Simulation summary

crystal & space group & system & lab value & functional & remark & result \\
\hline
β-NaFeO2-type magnesium silicon nitride & - & +0.8% uniaxial deformation along [001] & - & r2SCAN meta-GGA & - & directional harmonic mean hole mass ⟨1/m$_h$*⟩⁻¹ 1.428 m_e; energy relative to the unstrained structure 0.565 meV atom⁻¹; uniaxial stress (+ tensile, − compressive) 2.413 GPa \\
V-Cr-Mo-In compound V$_6$Cr$_2$Mo$_3$In & Immm & - & - & HSE06 hybrid DFT & - & theoretical energy gap 0.0 eV \\
trimanganese silicide (Mn$_3$Si) & Pm$\bar{3}$n & - & Mn3Si (cubic, Fm-3m): formation enthalpy = -110.5 kJ/mol (298 K) & rev-vdW-DF2 & - & formation energy -0.3 eV per atom \\
Au-Ni-Sn compound Au$_2$NiSn & R3m & - & - & r2SCAN meta-GGA & - & theoretical energy gap 0.0 eV \\
ZnCd3Ta2Pd18 & I4mm & - & - & SOGGA11 & - & mean density of states in a window of roughly ±0.4 eV centred on E$_F$ 0.719 states/eV per atom \\
ordered CsCuCdSe$_{1.5}$S$_{0.5}$ & Cm & [100] axis strained by +2.25%, remaining dimensions unchanged & - & HSE06 hybrid DFT & - & theoretical minimum vertical band gap 3.101 eV; directional harmonic mean hole mass ⟨1/m$_h$*⟩⁻¹ 1.110 m_e; energy relative to the unstrained structure 1.461 meV atom⁻¹; uniaxial stress (+ tensile, − compressive) 0.671 GPa \\
Ni-Mo compound NiMo$_7$ & P4/mmm & using the TiMo$_7$ cell parameters & - & r2SCAN meta-GGA & - & mean density of states in a window of roughly ±0.2 eV centred on E$_F$ 0.804 states/eV per atom \\
CoIr$_2$Ni$_3$GeSi$_5$ & Pmm2 & - & - & r2SCAN meta-GGA & - & cell length a 2.909 Å; lattice parameter b 3.468 Å; c 14.67 Å; calculated density 9.343 g/cc; average nearest-neighbor distance ⟨d$_{NN}$⟩ 2.334 Å \\
Ni-Co-Ga compound NiCo$_2$Ga$_3$ & P4/mmm & - & - & SevenNet-0 (machine-learned potential) & doubtful: it relaxed to a cell whose proportions differ from the given one's by over 8% & bulk modulus K 170 GPa \\
tungsten titanium oxide (WTi$_3$O$_8$) & Immm & -1.2% equibiaxial strain in (001) & - & r2SCAN meta-GGA & - & distance from W to its farthest first-shell neighbor 1.978 Å; out-of-plane strain ε$_⊥$ for the (001) orientation 0.566 % \\
Y$_3$Cu$_3$SeS$_5$ & P31m & - & - & PET-OMat-S (machine-learned potential) & - & elastic stiffness c44 27.42 GPa; Poisson's ratio ν$_H$ in the Hill approximation 0.296; longitudinal acoustic velocity (polycrystalline average) 5.078 km/s; isotropic aggregate V$_S$ 2.731 km/s; Debye temperature from elastic constants 329.6 K \\
barium strontium vanadium oxide (Ba$_2$SrV$_2$O$_8$) & R$\bar{3}$m & - & - & HSE06 hybrid DFT & - & theoretical energy gap 5.4 eV \\
hcp ruthenium & P6$_3$/mmc & -0.8% equibiaxial strain in (0001) & unstrained Ru (hexagonal, P63/mmc): band gap = 0 eV (a metal, no gap) & r2SCAN meta-GGA & - & theoretical energy gap 0.0 eV \\
Sn$_3$S$_3$Se$_2$Te & P3m1 & - & - & MS1 & - & mean density of states in a window of roughly ±0.2 eV centred on E$_F$ 0.140 states/eV per atom \\
Nb-V compound Nb$_3$V & Cmcm & - & - & DFT (PBEsol) & - & atomic volume 16 A^3/atom \\
ruthenium titanium oxide (RuTi$_2$O$_6$) & P312 & -0.75% equibiaxial strain in (0001) & - & r2SCAN meta-GGA & - & atomic volume 10 A^3/atom \\
Co$_3$AsO$_8$ & R$\bar{3}$m & under 20 GPa & - & DFT-LDA & - & mean density of states in a window of roughly ±0.4 eV centred on E$_F$ 0.697 states/eV per atom; spin polarization around the Fermi energy -59.74 %; maximum spin magnetic moment on a single atom 0.526 μB \\
Nb-Re compound Nb$_8$Re & I4/mmm & - & - & HSE12s & - & atomic volume 17 A^3/atom \\
antiperovskite Sr3SnO & Pm-3m & - & - & WC & - & atomic volume 27 A^3/atom \\
barium hafnium sulfide (Ba$_4$Hf$_3$S$_{10}$) & I4/mmm & +3.6% shear deformation between [100] and [001] & - & r2SCAN meta-GGA & - & energy relative to the unstrained structure 3.022 meV atom⁻¹; stress in shear 1.035 GPa \\
Au3Ge & Imm2 & - & - & DFT (PBEsol) & - & formation energy 0.0 eV per atom \\
Co-Pd-Pt compound Co$_4$Pd$_4$Pt$_5$ & I4/m & - & - & vdW-DF & - & mean density of states in a window of roughly ±0.4 eV centred on E$_F$ 1.140 states/eV per atom; spin polarization around the Fermi energy -48.56 %; maximum spin magnetic moment on a single atom 1.933 μB \\
As2PTe3 & Cm & - & - & r2SCAN+D3(BJ) & - & cell length a 47.20 Å; lattice parameter b 3.940 Å; c 6.824 Å; calculated density 5.942 g/cc; average nearest-neighbor distance ⟨d$_{NN}$⟩ 2.626 Å; conventional unit cell angle β 96.90 ° \\
iron indium antimonide (Fe$_6$InSb) & P4/mmm & +1.2% equibiaxial strain in (001) & - & HSE06 hybrid DFT & - & mean density of states in a window of roughly ±0.2 eV centred on E$_F$ 0.374 states/eV per atom; spin polarization around the Fermi energy -40.10 %; maximum spin magnetic moment on a single atom 3.158 μB \\
C$_{30}$H$_{15}$IN$_9$ & P1 & under 2 GPa & - & rVV10 & - & distance from I to its farthest first-shell neighbor 2.102 Å; volumetric strain -10.67 % \\
ZrMoSi$_2$C$_4$ & P3m1 & 10% unlike-species pairs, P3m1 ordering & - & AM05 & doubtful: it includes the strain energy of another functional's geometry & ΔE relative to the P3m1 ordered structure (40% unlike pairs) -101.6 meV atom⁻¹ \\
TlInTe & C2/m & - & - & r2SCAN meta-GGA & - & atomic volume 34 A^3/atom \\
indium bismuthide (InBi) & P4/nmm & +2% uniaxial deformation along [110] & - & r2SCAN+rVV10 & doubtful: the k-mesh, or the interpolation on it, may be too coarse & mean density of states in a window of roughly ±0.2 eV centred on E$_F$ 0.232 states/eV per atom; mean Fermi velocity ⟨v$_F$⟩ 6.146 10⁵ m/s \\
InNbO4 & P2/c & +1.6% uniaxial strain along [100], other dimensions held & - & r2SCAN meta-GGA & - & effective mass of electrons 1.12 m_e \\
Sr$_2$TeI$_2$ & R$\bar{3}$m & - & - & SevenNet-0+D3(BJ) (machine-learned potential) & - & formation energy -1.9 eV per atom \\
calcite-type iron borate & - & -1% uniaxial deformation along [0001] & - & DFT (PBEsol) & - & magnetic moment per atom 0.0 μB per atom \\
gadolinium yttrium gallium oxide (GdY$_3$Ga$_4$O$_{12}$) & Pm & - & - & DFT (PBEsol) & - & formation energy -2.8 eV per atom \\